Computed values

[HSE06 (relaxed in HSE06)] amorphous indium antimony oxide (In:Sb = 5:1 in atomic ratio) with interstitial hydrogen, Fermi energy at E_C, chemical potential set by ½H2 (remark: a learned potential made the glass; not checked against measurements): site-to-site standard deviation of the formation energy in charge state +1 = 0.30 eV, standard deviation of the formation energy over sites in charge state -1 (only hydride configurations counted for charge -1) = 0.20 eV
[HSE06 (relaxed in HSE06)] N_O defect in a-Ga-Zn-O (Ga/Zn = 1/1), Fermi level at the CB minimum, reservoirs ½N2 and ½O2 (remark: a learned potential made the glass; not checked against measurements, and a related check on crystals missed): site-to-site standard deviation of the formation energy in charge state +1 = 0.41 eV, site-to-site standard deviation of the formation energy in charge state 0 = 0.18 eV, site-to-site standard deviation of the formation energy in charge state -1 = 0.29 eV
[hybrid DFT (HSE06)] one F atom replacing one O atom in amorphous In-Ga-Zn oxide (In:Ga:Zn atomic ratio 5:1:3), Fermi level at the CB minimum, reservoirs ½F2 and ½O2 (remark: a learned potential made the glass; not checked against measurements; some sites trap no further electrons): site-to-site standard deviation of the formation energy in charge state +1 = 0.36 eV
[DFT (r2SCAN)] N on O's site in amorphous Ga-Zn oxide (Ga:Zn = 5:1), Fermi level at the conduction band minimum, against ½N2 and ½O2 (remark: a learned potential made the glass; not checked against measurements, and a related check on crystals missed; a single hole may be bound too weakly): site-to-site standard deviation of the formation energy in charge state 0 = 0.16 eV